Calculated properties

Holes in YVO4 in I41/amd was studied in PBEsol on HSE06 bands (remark: At their thermal speed the carriers would travel less than 0.5 nm between collisions, so transport in bands, which the calculation assumes, doesn't hold), where its total DOS mass md* at T = 300 K equals 5.8 m_e, its effective density of states (300 K) equals 35 ×10¹⁹ per cm³, its calculated Seebeck coefficient S at 300 K and 1 × 10¹⁸ cm⁻³ equals 650 uV/K, its modeled maximum power factor at 300 K equals 3.4 μW/(cm K²), its electronic part of the relative permittivity (εel) equals 3.80 and its static relative permittivity equals 11.5.
Free holes in Zn4Te3Se in P-43m was studied in PBEsol on HSE06 bands+SOC, where its total DOS mass md* at T = 300 K equals 0.76 m_e, its effective density of states (300 K) equals 1.7 ×10¹⁹ per cm³, its calculated Seebeck coefficient S at 300 K and 1 × 10¹⁸ cm⁻³ equals 420 uV/K, its modeled maximum power factor at 300 K equals 12 μW/(cm K²), its electronic part of the relative permittivity (εel) equals 7.30 and its static relative permittivity equals 10.0.
Free holes in 1T-hafnium diselenide was studied in PBEsol on HSE06 bands+SOC, where its total DOS mass md* at T = 300 K equals 0.53 m_e, its effective density of states (300 K) equals 0.98 ×10¹⁹ per cm³, its calculated Seebeck coefficient S at 300 K and 1 × 10¹⁸ cm⁻³ equals 400 uV/K, its modeled maximum power factor at 300 K equals 6.6 μW/(cm K²), its electronic part of the relative permittivity (εel) equals 10.4 and its static relative permittivity equals 46.5.
Free holes in rutile germanium oxide was studied in PBEsol on HSE06 bands, where its total DOS mass md* at T = 300 K equals 1.3 m_e, its effective density of states (300 K) equals 3.8 ×10¹⁹ per cm³, its calculated Seebeck coefficient S at 300 K and 1 × 10¹⁸ cm⁻³ equals 480 uV/K, its modeled maximum power factor at 300 K equals 6.0 μW/(cm K²), its electronic part of the relative permittivity (εel) equals 3.90 and its static relative permittivity equals 14.0.
Within PBEsol on HSE06 bands+SOC, free holes in MgCd3Te4 in P-43m is found to have a total DOS mass md* at T = 300 K of 0.95 m_e, an effective density of states (300 K) of 2.3 ×10¹⁹ per cm³, a calculated Seebeck coefficient S at 300 K and 1 × 10¹⁸ cm⁻³ of 470 uV/K, a modeled maximum power factor at 300 K of 12 μW/(cm K²), an electronic part of the relative permittivity (εel) of 6.50 and a static relative permittivity of 9.3.
Free holes in Mg3CdTe4 in P-43m was studied in PBEsol on HSE06 bands+SOC, where its total DOS mass md* at T = 300 K equals 1.3 m_e, its effective density of states (300 K) equals 3.6 ×10¹⁹ per cm³, its calculated Seebeck coefficient S at 300 K and 1 × 10¹⁸ cm⁻³ equals 490 uV/K, its modeled maximum power factor at 300 K equals 7.5 μW/(cm K²), its electronic part of the relative permittivity (εel) equals 5.40 and its static relative permittivity equals 7.9.
N-type carriers in stibnite antimony(III) sulfide in Pnma was studied in PBEsol on HSE06 bands+SOC, where its total DOS mass md* at T = 300 K equals 1.3 m_e, its effective density of states (300 K) equals 3.7 ×10¹⁹ per cm³, its calculated Seebeck coefficient S at 300 K and 1 × 10¹⁸ cm⁻³ equals -490 uV/K, its modeled maximum power factor at 300 K equals 5.9 μW/(cm K²), its electronic part of the relative permittivity (εel) equals 10.9 and its static relative permittivity equals 66.3.
Within PBEsol on HSE06 bands+SOC, free holes in chalcopyrite AGS (remark: The power factor isn't converged with the carriers' mesh of wavevectors) is found to have a total DOS mass md* at T = 300 K of 1.1 m_e, an effective density of states (300 K) of 2.8 ×10¹⁹ per cm³, a calculated Seebeck coefficient S at 300 K and 1 × 10¹⁸ cm⁻³ of 470 uV/K, a modeled maximum power factor at 300 K of 6.0 μW/(cm K²), an electronic part of the relative permittivity (εel) of 6.00 and a static relative permittivity of 9.0.
Free holes in ferroelectric orthorhombic zirconium oxide was studied in PBEsol on HSE06 bands+SOC, where its total DOS mass md* at T = 300 K equals 2.5 m_e, its effective density of states (300 K) equals 9.8 ×10¹⁹ per cm³, its calculated Seebeck coefficient S at 300 K and 1 × 10¹⁸ cm⁻³ equals 550 uV/K, its modeled maximum power factor at 300 K equals 3.7 μW/(cm K²), its electronic part of the relative permittivity (εel) equals 4.80 and its static relative permittivity equals 26.4.
Free holes in cadmium silicon phosphide in I-42d was studied in PBEsol on HSE06 bands+SOC (remark: The power factor isn't converged with the carriers' mesh of wavevectors), where its total DOS mass md* at T = 300 K equals 0.43 m_e, its effective density of states (300 K) equals 0.70 ×10¹⁹ per cm³, its calculated Seebeck coefficient S at 300 K and 1 × 10¹⁸ cm⁻³ equals 340 uV/K, its modeled maximum power factor at 300 K equals 11 μW/(cm K²), its electronic part of the relative permittivity (εel) equals 9.50 and its static relative permittivity equals 12.0.
Within PBEsol on HSE06 bands+SOC, free holes in B3 beryllium telluride is found to have a total DOS mass md* at T = 300 K of 0.64 m_e, an effective density of states (300 K) of 1.3 ×10¹⁹ per cm³, a calculated Seebeck coefficient S at 300 K and 1 × 10¹⁸ cm⁻³ of 380 uV/K, a modeled maximum power factor at 300 K of 27 μW/(cm K²), an electronic part of the relative permittivity (εel) of 6.70 and a static relative permittivity of 7.9.
N-type carriers in 2H-tin(IV) sulfide in P-3m1 was studied in PBEsol on HSE06 bands (remark: The power factor isn't converged with the carriers' mesh of wavevectors), where its total DOS mass md* at T = 300 K equals 1.8 m_e, its effective density of states (300 K) equals 5.8 ×10¹⁹ per cm³, its calculated Seebeck coefficient S at 300 K and 1 × 10¹⁸ cm⁻³ equals -510 uV/K, its modeled maximum power factor at 300 K equals 12 μW/(cm K²), its electronic part of the relative permittivity (εel) equals 6.70 and its static relative permittivity equals 13.7.